Simulation summary

Calculations on the NiPd₂Co₂(112̄0) surface (space group R3m, #160) (thickness t = 5.2 Å) with HSE12s (remark: doubtful: the run may have ended in a false, metastable or unconverged electronic or spin state) yield a near-Fermi-level density of states (DOS, window half-width ≈ 0.2 eV) of 0.300 states/eV per atom, a spin polarisation near the Fermi level of 4.85 % and a largest single-site spin moment (m_max) of 2.507 μB.
Calculations on the Mo₅Ta₃(100) surface (space group I4mm, #107) (thickness t = 11.2 Å) with HSE06 yield a near-Fermi-level density of states (DOS, window half-width ≈ 0.2 eV) of 0.570 states/eV per atom.